Relaxed structures from a DFT study of C on Si's site near the interface of nitrided SiO2 on the polar faces of 4H-SiC

They can include metastable forms and reference structures, such as a clean host or a free molecule. Learned potentials proposed many of the starting structures, and made any amorphous part.

A periodic cell (C167H6N26O124Si243, charge +1, net moment 1 μB), relaxed in HSE06:
566
Lattice="10.6704 11.089 0 -11.524 11.089 0 -0.4669 -0.38 26.8402" pbc="T T T"
O -5.484 16.875 0.261
C -3.521 11.739 0.558
C 7.577 11.837 0.563
C 6.442 7 0.72
C 3.35 7.294 0.725
C 0.233 7.945 0.689
C -9.493 13.134 0.732
C 1.614 13.146 0.731
C 2.863 18.382 0.715
C -0.237 19.032 0.692
C -0.949 2.955 0.814
C -4.76 6.523 0.768
C -1.385 14.007 0.815
C 1.23 5.064 0.875
N -2.707 8.771 0.91
N 8.432 8.896 0.91
N -5.684 9.546 0.898
N 5.407 9.693 0.904
N -0.539 10.962 0.92
N 10.568 10.997 0.921
C 0.789 16.146 0.881
N -1.835 5.829 1.024
N -8.647 10.237 0.965
N 2.466 10.257 0.963
N -6.518 12.42 0.955
N 4.583 12.512 0.953
N -4.407 14.573 0.973
N 6.679 14.718 0.991
N -7.394 15.261 0.974
N 3.768 15.389 0.999
N -2.283 16.914 1.005
Si -6.069 7.846 1.32
Si 5.029 8.021 1.342
Si -1.037 9.28 1.314
Si -3.982 9.979 1.279
Si 7.128 10.081 1.284
Si -1.785 12.203 1.332
Si 9.321 12.247 1.331
Si -5.733 15.649 1.334
Si -1.441 20.423 1.33
Si 0.78 3.338 1.446
Si 2.964 5.496 1.436
Si -3.044 7.072 1.423
Si 2.013 8.555 1.353
Si -6.956 10.726 1.395
Si 4.137 10.827 1.406
Si -9.936 11.411 1.385
Si 1.158 11.413 1.387
Si -4.827 12.903 1.378
Si 6.263 13.023 1.376
Si -7.788 13.605 1.406
Si 3.334 13.702 1.393
Si 0.345 14.416 1.441
Si -2.746 15.202 1.436
Si 2.518 16.612 1.45
Si -3.386 18.277 1.388
Si 1.564 19.631 1.351
Si -2.31 4.147 1.452
Si -0.147 6.252 1.483
Si 5.419 15.878 1.459
Si -0.587 17.334 1.483
C -6.103 7.769 3.225
C 4.992 7.825 3.231
C 2.002 8.502 3.241
C -0.965 9.236 3.222
C -3.964 10.019 3.203
C 7.139 10.055 3.203
C -1.838 12.216 3.227
C 9.269 12.235 3.228
C -5.657 15.94 3.197
C 1.564 19.584 3.245
C -1.379 20.343 3.233
C 0.759 3.338 3.306
C -2.257 4.094 3.314
C 2.896 5.563 3.293
C -0.109 6.291 3.329
C -3.114 7.054 3.294
C -6.953 10.718 3.276
C 4.138 10.762 3.282
C -9.933 11.471 3.27
C 1.155 11.471 3.269
C -4.81 12.923 3.259
C 6.29 12.96 3.26
C -7.806 13.662 3.285
C 3.285 13.694 3.282
C 0.321 14.423 3.304
C -2.692 15.174 3.294
C 5.433 15.923 3.32
C 2.455 16.658 3.313
C -0.546 17.379 3.329
C -3.521 18.176 3.268
Si 0.312 1.609 3.901
Si 2.466 3.828 3.923
Si -0.541 4.565 3.934
Si -3.536 5.33 3.938
Si 4.597 6.083 3.873
Si 1.602 6.79 3.914
Si -1.403 7.538 3.918
Si -4.395 8.292 3.88
Si 6.713 8.321 3.868
Si -7.388 8.997 3.887
Si 3.706 9.034 3.896
Si 0.725 9.741 3.887
Si -2.257 10.481 3.86
Si 8.85 10.5 3.863
Si -5.247 11.213 3.902
Si 5.853 11.248 3.9
Si -8.228 11.946 3.921
Si 2.857 11.976 3.918
Si -0.126 12.695 3.899
Si -3.115 13.437 3.896
Si 7.988 13.45 3.906
Si -6.087 14.18 3.881
Si 5.001 14.188 3.917
Si 2.025 14.926 3.931
Si -0.977 15.651 3.927
Si -3.96 16.436 3.879
Si 4.157 17.152 3.926
Si 1.164 17.877 3.924
Si -1.82 18.64 3.919
Si 0.307 20.833 3.897
C 0.307 1.611 5.787
C 2.454 3.838 5.8
C -0.543 4.572 5.809
C -3.538 5.326 5.814
C 4.592 6.069 5.767
C 1.595 6.795 5.799
C -1.406 7.538 5.8
C -4.401 8.281 5.783
C 6.703 8.294 5.771
C -7.386 9.001 5.789
C 3.709 9.017 5.79
C 0.728 9.739 5.78
C -2.26 10.479 5.761
C 8.842 10.487 5.763
C -5.247 11.224 5.795
C 5.851 11.235 5.794
C -8.228 11.961 5.804
C 2.861 11.972 5.804
C -0.127 12.699 5.785
C -3.11 13.442 5.783
C 7.989 13.444 5.793
C -6.084 14.196 5.77
C 5.006 14.187 5.801
C 2.019 14.928 5.809
C -0.977 15.661 5.803
C -3.968 16.422 5.77
C 4.154 17.152 5.808
C 1.161 17.882 5.809
C -1.83 18.633 5.799
C 0.307 20.829 5.787
Si 0.742 3.339 6.413
Si -2.26 4.088 6.413
Si 2.887 5.568 6.406
Si -0.122 6.307 6.413
Si -3.116 7.051 6.427
Si -6.101 7.783 6.43
Si 5 7.79 6.409
Si 2.009 8.518 6.429
Si -0.978 9.259 6.417
Si -3.967 9.997 6.415
Si 7.134 10.007 6.411
Si -6.954 10.725 6.426
Si 4.142 10.739 6.424
Si -9.938 11.461 6.41
Si 1.154 11.463 6.406
Si -1.834 12.2 6.396
Si 9.268 12.204 6.401
Si -4.815 12.952 6.411
Si 6.283 12.955 6.426
Si -7.788 13.693 6.407
Si 3.301 13.696 6.423
Si 0.307 14.427 6.414
Si -2.695 15.179 6.395
Si -5.666 15.922 6.406
Si 5.427 15.915 6.432
Si 2.449 16.655 6.426
Si -0.554 17.395 6.415
Si -3.543 18.144 6.41
Si 1.582 19.602 6.435
Si -1.402 20.352 6.419
C -1.405 1.107 8.276
C 0.74 3.34 8.29
C -2.268 4.092 8.282
C -5.249 4.824 8.318
C 2.884 5.567 8.284
C -0.13 6.312 8.286
C -3.115 7.047 8.316
C -6.105 7.778 8.318
C 4.995 7.78 8.3
C -9.091 8.512 8.329
C 2.006 8.514 8.322
C -0.978 9.263 8.307
C -3.97 9.995 8.306
C 7.129 9.999 8.301
C -6.957 10.726 8.318
C 4.14 10.733 8.315
C -9.938 11.455 8.285
C 1.156 11.456 8.282
C -1.836 12.195 8.272
C -4.819 12.955 8.3
C 6.281 12.956 8.311
C -7.785 13.695 8.284
C 3.306 13.697 8.297
C 0.308 14.429 8.292
C -2.7 15.183 8.268
C -5.674 15.915 8.296
C 2.451 16.654 8.302
C -0.56 17.4 8.289
C -3.542 18.135 8.303
C -1.403 20.352 8.309
Si -1.002 2.841 8.865
Si -3.964 3.596 8.939
Si 1.169 5.1 8.883
Si -1.827 5.807 8.933
Si -4.824 6.549 8.95
Si 3.291 7.282 8.95
Si -2.684 8.774 8.942
Si 5.421 9.498 8.942
Si -11.639 10.986 8.938
Si -0.545 10.986 8.935
Si -3.539 11.721 8.931
Si 7.561 11.722 8.935
Si -6.526 12.456 8.937
Si 4.571 12.46 8.942
Si -9.485 13.17 8.884
Si 1.607 13.17 8.888
Si -1.435 13.931 8.86
Si -4.394 14.685 8.927
Si -7.376 15.419 8.939
Si 0.736 16.188 8.893
Si -2.257 16.896 8.928
Si -5.25 17.638 8.935
Si -3.111 19.863 8.936
Si -7.809 7.281 8.964
Si 0.293 8.024 8.951
Si -5.676 9.495 8.952
Si -8.667 10.236 8.961
Si 2.429 10.239 8.955
Si 3.717 15.42 8.955
Si -0.135 19.112 8.955
C -1.013 2.837 10.711
C 1.167 5.111 10.743
C -9.477 13.157 10.743
C 1.616 13.158 10.746
C -1.443 13.927 10.709
C -3.96 3.6 10.831
C -1.825 5.803 10.832
C -4.824 6.547 10.843
C -2.683 8.781 10.832
C -5.685 9.484 10.849
C 5.412 9.485 10.84
C -11.634 10.994 10.84
C -0.538 10.994 10.838
C -3.538 11.724 10.826
C 7.561 11.725 10.829
C -6.533 12.455 10.831
C 4.564 12.458 10.834
C -4.388 14.688 10.821
C -7.376 15.419 10.846
C 0.736 16.2 10.752
C -2.255 16.891 10.829
C -5.25 17.635 10.829
C -3.111 19.87 10.828
C -7.82 7.272 10.869
C 3.28 7.272 10.854
C 0.278 8.019 10.857
C -8.676 10.228 10.87
C 2.421 10.231 10.863
C 3.717 15.421 10.861
C -0.15 19.107 10.862
Si 0.733 3.337 11.136
Si 0.302 14.426 11.14
Si -1.39 1.147 11.433
Si -2.232 4.066 11.436
Si -3.108 7.05 11.434
Si 7.117 10.002 11.447
Si -1.818 12.235 11.431
Si -4.826 12.964 11.434
Si 6.272 12.965 11.438
Si -2.662 15.155 11.433
Si -3.536 18.139 11.429
Si -5.234 4.824 11.48
Si 2.845 5.542 11.48
Si -0.121 6.278 11.483
Si -6.114 7.753 11.498
Si 4.985 7.752 11.484
Si -9.117 8.495 11.493
Si 1.984 8.496 11.479
Si -0.981 9.282 11.473
Si -3.979 10.002 11.451
Si -6.96 10.726 11.463
Si 4.138 10.728 11.456
Si -9.936 11.486 11.502
Si 1.16 11.486 11.5
Si -7.82 13.691 11.455
Si 3.274 13.691 11.461
Si -5.66 15.913 11.469
Si 2.413 16.632 11.496
Si -0.552 17.367 11.49
Si -1.409 20.371 11.473
C 0.731 3.33 12.859
C 0.301 14.419 12.864
C -1.373 1.174 13.331
C -3.101 7.061 13.298
C -3.99 10.011 13.335
C 7.104 10.012 13.332
C 4.132 10.712 13.345
C -1.801 12.262 13.33
C -4.844 12.974 13.303
C 6.253 12.976 13.306
C -3.53 18.15 13.292
C -2.197 4.052 13.354
C -5.197 4.832 13.393
C 2.822 5.502 13.416
C -0.132 6.253 13.435
C -6.135 7.723 13.421
C 4.965 7.721 13.404
C -9.139 8.483 13.38
C 1.965 8.484 13.364
C -0.988 9.313 13.382
C -6.965 10.71 13.353
C -7.839 13.703 13.362
C 3.255 13.702 13.368
C -2.627 15.14 13.353
C -5.623 15.921 13.382
C 2.389 16.592 13.435
C -0.564 17.342 13.445
C -1.419 20.403 13.382
C -9.937 11.507 13.49
C 1.16 11.506 13.487
Si 0.355 1.843 13.884
Si -2.695 2.359 13.92
Si 2.208 3.737 13.873
Si -0.376 4.383 13.888
Si -3.437 5.334 13.918
Si -7.423 8.981 13.937
Si 3.681 8.981 13.918
Si -2.297 10.555 13.938
Si 8.797 10.557 13.935
Si -5.272 11.251 13.937
Si 5.822 11.252 13.936
Si -0.074 12.93 13.886
Si -3.122 13.447 13.921
Si 1.777 14.825 13.881
Si -0.807 15.471 13.892
Si -3.867 16.424 13.914
Si 4.548 5.961 14.042
Si -1.423 7.584 13.953
Si -4.401 8.266 13.966
Si 6.694 8.266 13.958
Si -8.194 11.98 13.998
Si 2.902 11.978 13.998
Si -6.106 14.218 13.978
Si 4.989 14.217 13.985
Si -1.856 18.676 13.956
Si -6.551 5.961 14.057
Si 1.563 6.731 14.067
Si -10.389 9.745 14.069
Si 0.716 9.742 14.061
Si 1.127 17.819 14.093
C 0.734 3.303 15.172
C 0.299 14.388 15.177
H -4.382 8.266 15.446
H 6.703 8.263 15.438
O -3.149 5.461 15.531
O 3.486 8.932 15.541
O -3.587 16.555 15.53
O -2.714 2.188 15.559
O -7.633 8.936 15.56
O -2.547 10.737 15.574
O 8.544 10.738 15.57
O -7.886 12.064 15.621
O 3.206 12.056 15.621
O -3.139 13.276 15.561
O 4.544 5.672 15.684
N -1.594 7.78 15.668
N -5.225 11.501 15.68
N 5.865 11.501 15.679
N -6.152 14.194 15.74
N 4.939 14.19 15.747
O 4.117 16.761 15.697
N -2.04 18.878 15.67
N 1.628 6.789 15.846
N 0.74 9.42 15.806
N 0.288 20.52 15.817
N 1.177 17.884 15.88
Si -3.604 11.84 16.183
Si 7.487 11.841 16.176
H 0.718 3.274 16.259
Si -8.992 8.439 16.293
Si 2.131 8.428 16.272
Si -6.467 12.556 16.276
Si 4.621 12.554 16.282
H 0.283 14.359 16.264
Si -2.115 6.322 16.424
Si -2.555 17.419 16.425
O -0.745 5.442 16.68
Si -0.611 8.772 16.691
Si -6.518 15.582 16.718
Si 4.576 15.577 16.729
O -1.19 16.54 16.694
Si -1.071 19.88 16.7
Si 0.605 6.249 17.153
Si 0.143 17.358 17.196
O -4.979 5.155 17.711
O 0.029 7.671 17.713
O -5.413 16.261 17.705
O -0.439 18.784 17.732
O -2.876 6.755 17.753
O -8.557 8.433 17.828
O 2.589 8.409 17.802
O -1.284 9.7 17.832
O -3.611 11.935 17.766
O 7.479 11.938 17.757
O -7.603 15.015 17.829
O 3.48 15.014 17.829
O -3.31 17.849 17.761
O -1.76 20.804 17.842
O -6.616 12.602 17.893
O 4.464 12.602 17.899
Si -4.221 6.322 18.523
Si -4.66 17.426 18.52
O 1.145 5.641 18.583
O -5.141 7.643 18.703
O 5.951 7.662 18.708
Si -7.523 13.668 18.735
Si 3.556 13.67 18.744
O 0.625 16.752 18.652
O 0.279 0.669 18.844
O -0.175 11.762 18.89
O -8.999 13.07 18.968
O 2.079 13.062 18.97
Si -1.083 10.458 19.237
Si 10.001 10.496 19.232
Si 2.451 8.843 19.331
O -5.091 10.313 19.305
O 6.029 10.321 19.33
O 2.039 10.403 19.347
Si -3.909 11.427 19.256
Si 7.18 11.467 19.256
Si -8.66 8.845 19.367
O -9.036 10.416 19.409
Si -9.802 11.832 19.578
Si 1.289 11.819 19.584
Si -5.582 8.812 19.732
Si 5.517 8.828 19.741
O -2.543 10.774 19.774
O 8.562 10.867 19.799
O -3.656 5.77 19.928
O -4.119 16.877 19.937
Si 0.664 6.365 19.988
O -7.172 8.743 19.979
O 3.926 8.775 19.98
O -0.964 6.17 20.12
O 1.418 7.821 20.067
O -4.105 12.77 20.139
O 6.94 12.812 20.111
Si 0.189 17.481 20.072
O 0.96 18.93 20.107
O -6.886 13.872 20.205
O 4.176 13.884 20.213
O -1.457 17.343 20.269
O -0.375 9.805 20.585
O -0.822 20.942 20.587
Si -2.3 5.47 20.754
O -2.595 14.942 20.842
Si -2.79 16.562 20.795
O -2.18 3.84 20.881
O -4.897 8.447 21.14
O 6.174 8.435 21.162
O 1.032 11.919 21.196
O -10.098 11.984 21.178
Si -3.217 2.669 21.329
Si -3.581 13.743 21.327
O 1.19 5.657 21.363
O 0.719 16.755 21.427
Si -6.356 13.666 21.704
Si 4.674 13.715 21.733
Si -10.881 10.713 21.843
Si 0.233 10.653 21.851
O -4.948 14.444 21.887
O 6.101 14.471 21.887
O -2.527 6.078 22.227
O 7.748 10.21 22.233
O -3.467 10.379 22.168
O -6.062 12.142 22.156
O 5.013 12.181 22.164
O -3.213 17.012 22.306
Si 6.597 9.141 22.529
Si -4.484 9.179 22.497
O 8.128 12.82 22.471
O -2.856 12.883 22.491
O -7.477 14.214 22.735
O 3.524 14.221 22.734
O -0.541 0.104 22.809
O -9.827 9.941 22.803
O 1.286 9.883 22.829
O -0.972 11.114 22.799
Si 1.274 5.758 22.956
Si -2.534 11.378 23.011
Si 8.557 11.361 23.022
Si 0.79 16.872 23.031
O -5.76 9.8 23.263
O 5.363 9.847 23.278
O 2.373 6.852 23.438
O -3.769 8.116 23.429
O 1.833 4.336 23.467
Si -3.364 6.571 23.496
O 7.104 7.979 23.508
Si -6.214 11.312 23.54
Si 4.887 11.362 23.547
O 1.793 18.041 23.499
O 1.375 15.48 23.578
Si -3.937 17.568 23.599
O -4.687 5.666 23.706
O -0.071 6.119 23.746
O -0.637 17.183 23.74
O -7.777 11.329 23.858
O 3.327 11.32 23.872
O -5.325 16.596 23.948
Si 3.171 3.633 23.954
Si 2.733 14.75 24.032
Si 2.104 10.333 24.159
Si -9.037 10.379 24.152
C 5.02 5.78 24.344
O 4.673 7.003 24.499
O 4.194 4.838 24.608
O -6.552 7.282 24.613
O -2.896 11.063 24.573
O 8.19 11.087 24.591
Si -5.823 5.849 24.829
O -2.436 6.547 24.802
Si 3.028 7.449 24.762
Si -8.132 7.534 24.795
O 2.777 9.012 24.835
O -5.365 11.941 24.785
O 5.737 11.992 24.79
O 3.76 15.747 24.782
O -8.504 9.083 24.927
O -3.012 17.47 24.884
O 2.207 13.603 25.045
Si -0.956 6.061 25.107
O -9.967 11.271 25.118
O -8.823 13.689 25.084
Si -1.46 17.085 25.134
O 0.004 2.214 25.23
O 1.162 11.159 25.172
O -0.467 13.173 25.229
O -2.775 2.37 25.343
O -3.229 13.409 25.361
O -1.098 4.486 25.478
Si -3.907 11.914 25.527
Si 7.197 11.976 25.528
O -1.525 15.501 25.481
Si 1.466 1.683 25.703
Si 1.023 12.699 25.695
Si -1.329 2.927 25.841
Si -1.766 13.941 25.839
O 2.69 6.723 26.142
O -0.247 7.142 26.129
O 2.111 17.829 26.149
O -0.8 18.216 26.131
O -5.021 5.905 26.221
H 0.789 4.681 26.626
H 0.369 15.772 26.633
